First-principles data

## BiLaPd2Sb (P4/nmm)
DFT-r2SCAN results
DOS(EF): 0.50 per eV per atom

## Al2Fe7La3 (R-3m)
DFT-r2SCAN results
DOS(EF): 0.72 per eV per atom

## Hf4GaP (P4/mcc)
DFT-r2SCAN results
DOS(EF): 0.36 per eV per atom

## In2La3Sr (Pmm2)
DFT-r2SCAN results
DOS(EF): 0.46 per eV per atom

## CuPt2Sc (Pmmm)
DFT-r2SCAN results
DOS(EF): 0.27 per eV per atom

## MgZrZn10 (Pmmm)
DFT-r2SCAN results
DOS(EF): 0.26 per eV per atom

## CrGe3La (P63/mmc)
DFT-r2SCAN results
DOS(EF): 0.27 per eV per atom

## MnRuSiTa (F-43m)
DFT-r2SCAN results
DOS(EF): 0.013 per eV per atom

## Fe2Ni3Pt (C2/m)
DFT-r2SCAN results
DOS(EF): 0.72 per eV per atom

## Au4CaGa4 (P42/nmc)
DFT-r2SCAN results
DOS(EF): 0.35 per eV per atom

## AlNiPt2 (I4/mmm)
DFT-r2SCAN results
DOS(EF): 0.59 per eV per atom

## Rb2NaZnF6 (Fm-3m)
DFT-r2SCAN results
DOS(EF): 0.63 per eV per atom